First-principles data

According to DFT-r2SCAN, TaNbMo₄ (space group P-3m1) has a density of states within about 0.2 eV of the Fermi level of 0.456 states/eV per atom.
At the r2SCAN+SOC level, Ag₂RhCu (space group P4mm) (in the Ir₂RhCu lattice) shows a density of states within about 0.2 eV of the Fermi level of 0.833 states/eV per atom.
At the rev-vdW-DF2 level, Ba2Cd3Ag (space group R-3m) (on the lattice of Ba2Mg3Ag) shows a density of states within about 0.2 eV of the Fermi level of 0.884 states/eV per atom.
According to DFT (LDA), MnRuPdAl (space group F-43m) (remark: not the ground state) has a density of states within about 0.2 eV of the Fermi level of 0.598 states/eV per atom, a mean Fermi velocity of 1.779 10⁵ m/s, a spin polarisation near the Fermi level of 78.55 % and a largest spin moment on one atom of 3.399 μB.
At the DFT-r2SCAN level, MgTaRu2 (space group P4/mmm) shows a density of states within about 0.2 eV of the Fermi level of 0.520 states/eV per atom and a mean Fermi velocity of 4.902 10⁵ m/s.
According to r2SCAN+rVV10, Co₃Sn₂Ge₂ (space group Immm) has a density of states within about 0.2 eV of the Fermi level of 0.364 states/eV per atom, a spin polarisation near the Fermi level of 16.76 % and a largest spin moment on one atom of 1.033 μB.
According to DFT-HSE06, TaNb4 (space group R-3m) (on the lattice of TaMo4) has a density of states within about 0.2 eV of the Fermi level of 1.014 states/eV per atom.
At the DFT (LDA) level, Sn₂AsI (space group R-3m) (in the Pb₂AsI lattice) shows a density of states within about 0.2 eV of the Fermi level of 0.118 states/eV per atom.